Within r2SCAN ΔSCF, an In atom (with a share of the trapped electrons; neighbours O at 2.12, 2.18, 2.26 and 2.31 Å; nearest metal In at 2.84 Å; 2.08 Å from the defect) at an O vacancy (charge 0; the missing O was bonded to 2 In, 1 Ga and 1 Zn; nearest metals In at 2.0 Å, In at 2.1 Å, Ga at 2.4 Å, Zn at 2.4 Å and In at 3.2 Å) in amorphous InGaZnO$_4$ (remark: not checked against measurements; a learned potential made the glass) is found to have an In 3d core-level binding energy shift relative to the In average in the defect-free film of -0.40 eV.